DFT results

## ordered Hf₀.₅Ti₀.₅N [P4/mmm, No. 123]
PET-OMAD-S (machine-learned potential) results
shear modulus (VRH average): 158.7 GPa
VRH Young's modulus: 399.2 GPa
highest Γ-point phonon frequency of the simulation cell: 582.8 cm-1
mixing energy relative to TiN and HfN in the Fm-3m structure: 27.38 meV/atom
Hill-averaged Poisson ratio: 0.258
speed of sound (longitudinal, polycrystalline): 6.937 km s⁻¹

## B1 CaS, +1% [001] uniaxial strain
PBEsol+D3 results
remark: doubtful
electron effective mass m*: 0.38 m₀

## beta-SiC
DFT-PBE results
calculated band gap: 1.36 eV
experiment: band gap 2.3 eV (β, sphalerite, 298 K)

## Rb₂PbCl₆ [Fm-3m, No. 225]
GW (G0W0@PBE) results
calculated smallest direct gap: 2.870 eV